crystal, case, theory, remark, quadrupole coupling C_Q of ¹¹⁵In [MHz], field-gradient asymmetry η
amorphous InGaZnO4 (a-InGaZnO4), "In atom (with a share of the trapped electrons; neighbours O at 2.15, 2.15, 2.22, 2.23 and 2.50 Å; nearest metal In at 2.98 Å; 2.0 Å from the defect) at an O vacancy holding one H (charge -1; as H on metal; the missing O was bonded to 2 Ga and 1 Zn; nearest metals In at 2.0 Å, In at 2.1 Å, In at 2.4 Å, Ga at 2.8 Å and Ga at 3.5 Å)", HSE06 on r2SCAN geometries, "such values missed their lab check, which had only other elements; a learned potential made the glass; it may ionize in a larger cell; metals trap two of the electrons, and in HSE06 such forms are almost never as stable as charge +1", 170, 0.70